DFT results

Formula; Symmetry; Case; experiment; Method; Remark; Result
low-density a-InGaZnO₄ (5.53 g/cm³) with interstitial H; -; independent structural model 2 with 168 atoms; -; HISS + transition-state theory with r²SCAN prefactors; "a learned potential made the glass; the activation energy is too high, to judge by measurements"; "log10 of the defect's diffusivity in cm²/s (charge +1, at 100 °C) -19.4; log10 of the defect's diffusivity in cm²/s (charge +1, at 200 °C) -15.6; log10 of the defect's diffusivity in cm²/s (charge +1, at 300 °C) -13.0; log10 of the defect's diffusivity in cm²/s (charge +1, at 400 °C) -11.2"
SiN:H (amorphous, H content 20 at.%, model Si₄₄N₆₂H₂₆); -; reaction Si-H + H2S → Si-SH + H2 of one molecule with one Si-H bond, at one 1.48 Å bond picked as typical, with the attacked Si bonded to 2 H and 2 N, and the leaving H to 1 Si, in the product; -; r²SCAN+rVV10; the glass is a bond-switching model; distance from the attacked Si to the molecule's S 2.12 Å
gas-phase reaction Zn(SiMe3)2 → Zn(SiMe3) + SiMe3; -; -; -; ωB97M-V//PBE0-D3(BJ); -; "bond dissociation enthalpy at 298 K 266.9 kJ/mol; Gibbs energy of reaction at 298 K and 1 bar 214 kJ/mol; Gibbs energy of reaction at 500 K and 1 bar 177 kJ/mol; Gibbs energy of reaction at 700 K and 1 bar 140 kJ/mol"
gas-phase dissociative ionization e⁻ + MgCp2 → MgCp⁺ + Cp + 2 e⁻; -; -; -; PBE0-D3(BJ)//ωB97X-D3(BJ); not checked against measurements; thermochemical threshold energy at 0 K 9.95 eV
TaSi₂ (tantalum disilicide); P6₂22; V_Si defect; -; RPBE + defect scattering theory; not checked against measurements; residual resistivity in the dilute limit (averaged over directions) 43.6 μΩ cm per at.%
amorphous 3:1:1 indium-gallium-zinc oxide; -; "O atom (bonded to 2 In, 1 Ga and 1 Zn; 3.10 Å from the defect) at interstitial H (charge -1; as H on metal; nearest metals Zn at 1.7 Å, In at 1.9 Å, Zn at 2.5 Å, Ga at 3.0 Å and In at 3.1 Å)"; -; LAK on r²SCAN geometries; "such values missed their lab check; a learned potential made the glass; usually not the lowest form at this charge"; quadrupole coupling C_Q of ¹⁷O 2.03 MHz
amorphous 4:2:3 indium-gallium-zinc oxide; -; "In atom (bonded to 5 O; 3.19 Å from the defect) at an O vacancy holding one H (charge +1; as H on metal; the missing O was bonded to 2 In and 1 Ga; nearest metals Ga at 1.7 Å, In at 2.2 Å, In at 2.3 Å, Zn at 2.7 Å and Zn at 3.5 Å)"; -; r2SCAN; "such values missed their lab check, which had only other elements; a learned potential made the glass"; "quadrupole coupling C_Q of ¹¹⁵In 210 MHz; field-gradient asymmetry η 0.38"
TaCl* + H* → Ta* + HCl* step on the Al-terminated (110) facet of Al₃Ta; -; -; -; harmonic transition-state theory on RPBE//rev-vdW-DF2; -; log10 of the backward rate constant in s⁻¹ (300 °C, per site at unit coverages) 12.5
gas-phase dissociative ionization e⁻ + ScCl2(OMe) → ScCl(OMe)⁺ + Cl + 2 e⁻; -; -; -; CCSD(T)//ωB97X-D3(BJ); not checked against measurements; thermochemical threshold energy at 0 K 11.68 eV
Σ21 (4-21)[11-2] symmetric tilt grain boundary in fcc Rh; -; -; -; PBEsol + Landauer transport; the same calculation in r2SCAN missed its lab check; "specific resistance 0.327 fΩ m²; mean electron reflection probability 43.3 %; Landauer conductance per area 1.323 ×10¹⁵ S/m²"
N vacancy with added O near the Si₃N₄/Si(001) interface; -; d_int = 0.1 Å (in Si, from interface #1); -; HSE06; "one site in one model; shallow levels aren't counted"; "stable charge with the Fermi level at the VBM of Si 1 e; stable charge with the Fermi level at the CBM of Si 0.00 e"
As substitution for Si at the (111) TB in MnP-type NiSi; -; on a Si site at a distance of 1.1 Å from the grain boundary plane, 1 solute atom per 1.14 nm² of boundary; -; r2SCAN; not checked against measurements; segregation energy from a substitutional site in bulk NiSi (negative if bound) -0.29 eV
substitutional Mn at a lattice site 2.3 Å below the stepped Mo(321) surface; -; -; -; r²SCAN+rVV10 on rescaled rev-vdW-DF2 geometries; "the same calculation in rev-vdW-DF2 missed its lab check on pure metals; reference state: its moment differs between functionals, so its structure may too"; segregation energy (from the like site 4.0 Å deep, negative if this site is favored) 0.00 eV
α-quartz silicon dioxide; -; Fᵢ-N_O, charge -1, spin 1/2, about C1 symmetry, nucleus: F with 1 Si at 1.72 Å, part of the defect, 2.22 Å from the atom with the most spin; -; HSE06; in a test radical the isotropic part was over 25% off the all-electron value; "principal ¹⁹F hyperfine value (smallest in size) 49.2 MHz; principal ¹⁹F hyperfine value (middle in size) 49.6 MHz; principal ¹⁹F hyperfine value (largest in size) 532 MHz; core-polarization part of the isotropic ¹⁹F hyperfine coupling -110 MHz"
LiIrB; Fddd; r²SCAN geometry, a < b < c setting; -; PBEsol + Boltzmann transport with a constant mean free path; not checked against measurements; "transverse orbital magnetoresistance Δρ/ρ (averaged over three axes, with field times mean free path at 100 T nm) 1.5 %; transverse orbital magnetoresistance Δρ/ρ (averaged over three axes, with field times mean free path at 1000 T nm) 57 %; longitudinal orbital magnetoresistance Δρ/ρ (averaged over three axes, with field times mean free path at 100 T nm) 0.46 %; longitudinal orbital magnetoresistance Δρ/ρ (averaged over three axes, with field times mean free path at 1000 T nm) 7.9 %"
reactant complex of the gas-phase reaction Ru(acac)2(CO) + SiH3OH → RuH(OSiH3)(acac)2(CO); -; "singlet; second reactant: a molecular model of a lone silanol, in its smallest model; surface modeled: silica; acac: acetylacetonate"; -; ωB97M-V//ωB97X-D3(BJ); not checked against measurements; enthalpy at 298 K relative to the separated reactants -100.1 kJ/mol
monoclinic hafnium dioxide; -; vanadium-for-Hf substitution, spin magnetic moments of 0 and 1 μB in charge states +1 and 0, respectively; -; r2SCAN; "the host also self-traps holes; such barriers missed their lab check, and real ones can be far lower"; "classical capture barrier from the configuration-coordinate curves (hole capture at charge 0) 0.09 eV; Marcus capture barrier (hole capture at charge 0) 0.05 eV"
δ-Ni₂Al₃; -; -; a = 4.036, c = 4.9 Å (Ni2Al3 type); PBEsol; -; "lattice constant a 4.0016 Å; lattice constant c 4.862 Å"
gas-phase dissociation W(iPr)F5⁺ (in loosely held pieces) → WF5 + iPr⁺; -; -; -; ωB97M-V//ωB97X-D3(BJ); "not checked against measurements; DFT may falsely share the charge between the ion's pieces"; dissociation energy at 0 K 0.45 eV
gas-phase ligand exchange between SiBr₄ and SiH₂Cl₂ to form SiBr₃Cl and SiH₂BrCl; -; -; -; r²SCAN-D4//ωB97X-D3(BJ); not checked against measurements; reaction enthalpy at 298 K -0.9 kJ/mol
free pair of neutral scandium and barium atoms; -; pair energy minus the sum of the isolated-atom energies, lowest state found; -; scalar-relativistic Hartree-Fock; not checked against measurements; "interaction energy (2 Å apart) 7.278 eV; interaction energy (2.2 Å apart) 4.356 eV; interaction energy (2.4 Å apart) 2.702 eV; interaction energy (2.6 Å apart) 1.708 eV"
RuO⁺ + I dissociation pathway of isolated RuOI⁺; -; -; -; ωB97M-V//ωB97X-D3(BJ); "not checked against measurements; includes a large, rough spin-orbit shift; a ground state's spin is unsure; spin-contaminated"; dissociation energy at 0 K 1.87 eV
tetragonal lead titanium oxide; P4mm; Si_Ti defect, using elemental reference phases for the atomic chemical potentials; -; r²SCAN with HSE06 band edges; not checked against measurements; "formation energy with Fermi level in mid gap 2.33 eV; most stable charge with Fermi level in mid gap 0.00 e"
RhSi (rhodium monosilicide); Pnma; Cu_Si defect; -; PBEsol; not checked against measurements; "formation energy relative to that of Cu's most stable site (extreme Rh-rich limit, where a native defect costs no energy) 0.00 eV; formation energy relative to that of Cu's most stable site (extreme Si-rich limit, where a native defect costs no energy) 3.54 eV; formation energy relative to that of Cu's most stable site (chemical potentials midway between their two extremes) 0.53 eV"